{"formula": "BaHfTe3(100) slab", "sg": "No. 62", "case": "12.0 Å thick layer", "xc": "PBE0@PBE", "theoretical smallest direct gap [eV]": 2.023}
{"formula": "ordered Si0.5Ge0.25Sn0.25(11-20) slab", "sg": "No. 160", "case": "H-passivated thin film, t = 4.1 Å", "xc": "revPBE", "theoretical smallest direct gap [eV]": 2.061}
{"formula": "LaAsTe", "sg": "No. 62", "xc": "DFT (PBEsol)", "remark": "doubtful: the gap is so narrow that the bands may be crossed or inverted", "theoretical smallest direct gap [eV]": 0.137}
{"formula": "PbCdTe2", "sg": "R3m", "xc": "HSE06@PBE", "theoretical smallest direct gap [eV]": 1.006}